Computed values

Calculations on the reaction HF(g) → HF(surface, split or whole) on fluorinated α-Al2O3(0001), with 15.3 bridging F per nm², after adsorbing 2.9 HF per nm² (1.37 nm² cell) with rev-vdW-DF2//r²SCAN+rVV10 (remark: not checked against measurements; a rebuilt layer, which a real surface needn't reach) yield an average reaction energy from zero to this coverage of -0.56 eV and an average ΔE of reaction over the coverage range from 1.5 per nm² to the present coverage of -0.62 eV.
With DD-PBE0 on HSE06 geometries, we obtain for Ca at an interstitial site in silicon (charge +1, spin 1/2, about C3v symmetry, nucleus: Si with 4 Si at 2.34 to 2.49 Å and 1 Ca at 2.81 Å, 2.81 Å from the atom with the most spin, mean of 3 alike) (remark: probably depends on the cell's size) a Voronoi atomic spin population ρ of 0.022 electrons.
With rev-vdW-DF2, we obtain for the loss of one H atom from adsorbed CH3CH2I to the Ru(0001) surface, leaving CH3CHI* and H* (remark: not checked against measurements) a ΔE_rxn (species adsorbed separately) of 1.46 eV.
Calculations on an interstitial C defect in the near-interface region of a SiO2/4H-SiC(1-100) stack (0.2 Å into the 4H-SiC from interface 1, bonded to 1 C + 1 O at charge +2, bonded to 1 C + 1 O + 1 Si at charge -4) with HSE06 (remark: one site in one model; its depth differs with its charge) yield a total spin magnetization in charge state -4 of 0.00 μ_B, a shortest interatomic distance from the C atom to a bonded neighbour, O, charge state -4 of 1.231 angstrom and an IAO atomic charge of C for the defect in charge state -4 of 0.09 e.
Calculations on the gas-phase dissociation Ta(NtBu)(NEt2)3 → Ta(NEt2)3 + NtBu with r²SCAN-D4//ωB97X-D3(BJ) (remark: not checked against measurements) yield a bond dissociation energy (BDE) at 0 K of 6.18 eV.
With HSE06-D3(BJ)//r²SCAN+rVV10, we obtain for the etch reaction ZnCl2(s) + CH3OH(g) → ZnCl(OCH3)(g) + HCl(g) of bulk ZnCl2 (Pna21) (remark: only r2SCAN+rVV10 has a lab check's verdict) a ΔE_overall per atom removed of 2.72 eV.
With r2SCAN, we obtain for C on O's site next to Sn on Hf's site in monoclinic HfO2 (P21/c) (charge -2, on the O site with 4 Hf at 2.14 to 2.25 Å) a Bader charge of one Hf atom 3.5 Å from the defect center of 2.63 e, a Bader charge of one O atom 3.7 Å from the defect center of -1.36 e and a Bader charge of one O atom 5.0 Å from the defect center of -1.30 e.
With PBE0-D3(BJ) on r²SCAN+rVV10 geometries, we obtain for the reaction Si-CH3 + H2 → Si-H + CH4 of one molecule with one Si-CH3 bond in porous organosilicate glass (SiCOH) with two methyl groups to three Si (modelled as Si27C18O45H54) (at one 1.84 Å bond picked as typical, with the attacked Si bonded to 3 O and 1 C, and the leaving C to 3 H and 1 Si at angles of 111°, 111° and 112° to the bond) (remark: not checked against measurements; the glass is a bond-switching model) a ΔE(free molecule + empty glass → pre-reaction complex) of -0.06 eV.
Calculations on the reaction AlH(CH3)2Cl* + Ti(CH3)Cl2* → Al(CH3)2Cl* + TiH(CH3)Cl2* on Al-terminated Al3Ti(110) with rev-vdW-DF2 (remark: this method missed its lab check; the program warned about an electronic state; only an estimate, as no saddle converged) yield a transition-state energy relative to the separately adsorbed reactants of 0.96 eV.
Calculations on PCl3 adsorbed on Si0.5Ge0.5(100)-(2×1), with one Cl on each dimer atom (1.22 nm² cell, gas at 10 Pa) with transition-state theory on optB88-vdW//r²SCAN+rVV10 (remark: not checked against measurements; one random arrangement of the alloy) yield a base-10 logarithm of the equilibrium fractional coverage of the intact adsorbate at 250 °C, without reactions of -8.8.
With r²SCAN + SOC + Boltzmann transport with a constant mean free path, we obtain for scandium monogermanide (Cmcm, no. 63) (r²SCAN geometry, c < a < b setting) (remark: the same calculation in r2SCAN missed its lab check; so anisotropic that a polycrystal's value can lie far from the mean) an ordinary Hall effect (OHE) coefficient in a weak a-axis magnetic field at 295 K (negative for electrons) of -0.668 ×10⁻¹⁰ m³/C, an ordinary low-field Hall coefficient RH for B ∥ b at 295 K (negative for electrons) of 1.78 ×10⁻¹⁰ m³/C, a 295 K low-field ordinary Hall coefficient (B along c, electrons negative, holes positive) of 6.71 ×10⁻¹⁰ m³/C and an ordinary Hall effect (OHE) coefficient averaged over orientations at 295 K (weak field, negative for electrons) of 2.60 ×10⁻¹⁰ m³/C.
Calculations on an intermediate complex in the ligand exchange NbBr5 + AlCl3 → NbBr4Cl + AlBrCl2 in the gas phase (on the singlet surface, new bonds made with the old ones still present) with r²SCAN-D4//ωB97X-D3(BJ) (remark: not checked against measurements) yield an enthalpy at 298 K with respect to the infinitely separated reactants of -86.6 kJ mol⁻¹.
With rev-vdW-DF2, we obtain for CCN adsorption on Ni-terminated δ-Ni2Si(100), axes ordered b < a < c a shortest adsorbate-to-substrate C–Ni bond distance of 1.88 angstrom, a shortest adsorbate-to-substrate C–Si bond distance of 1.98 angstrom, a shortest adsorbate-to-substrate N–Ni bond distance of 1.99 angstrom, an internal C-C bond length of the adsorbate of 1.38 angstrom and a d_C–N of the adsorbed species of 1.21 angstrom.
With r²SCAN+rVV10//rev-vdW-DF2, we obtain for the Ir adatom on Zn-precovered Ir(111) (9.7 Zn/nm²) (slab area 1.03 × 10⁻¹⁴ cm² per cell) (remark: the same calculation in rev-vdW-DF2 missed its lab check on clean surfaces) a ΔE_form vs. Ir(s) of 0.90 eV and a weakening of adsorption relative to the clean surface (positive if weaker) of -1.03 eV.
Calculations on one NH3 molecule in hydrogenated amorphous silicon carbonitride (SiCN:H) with 39% H (modelled as Si36N22C28H54) (at one cell's lowest site, centred 2 Å from the nearest atom of the undisturbed glass, closest contact N to H 1.91 Å, at rest) with r²SCAN+rVV10 (remark: the glass is a bond-switching model) yield a harmonic wavenumber ν̃ of the highest-frequency guest mode in a rigid glass matrix of 3550 1/cm, a harmonic vibrational frequency of the guest's 2nd highest mode with the glass atoms frozen of 3490 1/cm, a harmonic wavenumber ν̃ of the 3rd highest guest mode in a rigid glass matrix of 3390 1/cm, a 4th highest harmonic frequency from the guest-only partial Hessian of 1660 1/cm, a 5th highest harmonic frequency from the guest-only partial Hessian of 1620 1/cm and a 6th highest harmonic frequency from the guest-only partial Hessian of 1060 1/cm.
With r2SCAN, we obtain for the Σ7 (111) twist grain boundary in fcc Cu (remark: this method missed its lab check) a grain boundary energy per unit area of 0.41 J/m2 and an excess volume per area, ΔV/A of 0.11 angstrom.
With DD-PBE0, we obtain for interstitial H in amorphous Ga-Zn oxide (Ga:Zn = 1:2) (mean over sites) (remark: a learned potential made the glass; leaves out levels buried in the valence band, so may be too shallow) a Kohn-Sham eigenvalue of the occupied H state minus E_CBM (q = -1) of -3.51 eV.
With r²SCAN-D4/SMD//B3LYP-D4 with 12 explicit outer waters, we obtain for the aqueous equilibrium [In(C3H4N2)(H2O)5]³⁺ ⇌ [In(C3H4N2)(OH)(H2O)4]²⁺ + H⁺ (ligand, in any protonation state: imidazole) (remark: the same calculation in ωB97M-V/SMD missed its lab check; the method's mean absolute error on like measurements is 2.6 log units) an acid ionization constant (pK_a) at 25 °C of 3.4.
Calculations on the reaction 2 SiC4H11O3* → SiC4H10O3* + C4H10 + SiH2O3* at a full inhibitor layer of butyltrihydroxysilane (bound by Si(nBu)(OH)3 → SiC4H11O3* + ½ H2; 5.4 per nm²) on bare (110) face of tungsten (1.48 nm² of surface per supercell) with transition-state theory on rev-vdW-DF2//r²SCAN+rVV10 (remark: r2SCAN+rVV10 missed its lab check on layers' densities and losses; other bonds change too; the products may lie far above their lowest places) yield a log10 of the net turnover frequency in s⁻¹ at 150 °C, neglecting competing reactions of -11.4, a log10 of the net turnover frequency in s⁻¹ at 250 °C, neglecting competing reactions of -6.6, a log10 of the net turnover frequency in s⁻¹ at 350 °C, neglecting competing reactions of -3.3 and a log10 of the net turnover frequency in s⁻¹ at 450 °C, neglecting competing reactions of -0.9.
Calculations on the reaction O-H* + HfCl4 → O-HfCl3* + HCl at a full inhibitor layer of CF3COOH (bound by CF3COOH + OH* → C2O2F3* + H2O; 3.4 per nm²), less one molecule per cell, on amorphous SiO2 with 4.1 OH per 100 Å² of surface (1.45 nm² of surface per supercell) with optB88-vdW//r²SCAN+rVV10 (remark: not checked against measurements; one patch of a glass that a learned potential made; the slab has a lower form) yield an ETS − E(separated reactants) of -0.42 eV, a barrier height measured from the adsorbed state of 0.48 eV, a ΔETS, inhibited minus uninhibited surface, each at its best site of 0.27 eV, an energy of the adsorbed products relative to the separated reactants of -0.54 eV and a ΔE, separated reactants → separated products of -0.48 eV.
With LC-ωPBE-D3(BJ)/SMD//B3LYP-D4, we obtain for aqueous Si–N bond cleavage in Si(OH)3-N(SiH3)2 (Si3N4 cluster model) by H2O with the assistance of H2SO4 (associative reaction path, 1 M etchant as a preformed complex, 3 added explicit waters) (remark: this method missed its lab check) a free energy of the pre-reaction complex with respect to the isolated reactants at 25 °C of 16.6 kJ mol⁻¹, a Gibbs free energy change at 25 °C from the separated reactants to transition state 1 (Si-O bond-forming step) of 51.7 kJ mol⁻¹, a ΔG for forming the first intermediate, an adduct, from the separate reactants at 25 °C of 37.1 kJ mol⁻¹, a TS2 free energy referenced to the free reactants (H-transfer step, T = 25 °C) of 44.4 kJ mol⁻¹, a ΔG of the second intermediate vs. separated reactants (adduct, 25 °C) of 46.5 kJ mol⁻¹ and a ΔG(separated reactants → Si-N cleavage TS3) at 25 °C of 50.7 kJ mol⁻¹.
With r²SCAN+rVV10//rev-vdW-DF2, we obtain for AlCl adsorbed on the Al-terminated θ-CuAl2(001) surface (remark: the same calculation in rev-vdW-DF2 missed its lab check) an energy of adsorption (negative = exothermic) of -2.00 eV and a formation energy, ΔE_form, using solid Al, HCl gas and H2 gas as references of -1.23 eV.
Calculations on polar orthorhombic (Pca21) HfO2 with Nb on 3.12% of the cation sites and N on 1.56% of the anion sites (stress-free, one quasi-random Hf31NbO63N cell) with r2SCAN (remark: not checked against measurements) yield a Hill bulk modulus, BH of 219 GPa and a G_VRH of 118 GPa.
With LDA on r²SCAN+rVV10 geometries, we obtain for (0001)-oriented wurtzite-type AlN between Mo-terminated MoN(0001) electrodes at zero bias (film thickness 8 cation planes, NiAs-structured MoN strained in-plane to match the film, atomically sharp interfaces, single-domain state) (remark: the same calculation in r2SCAN+rVV10 missed its lab check; includes any change in the interface's bonding) an electron barrier change ΔΦn upon polarization switching (away from the electrode minus toward it) of -0.62 eV.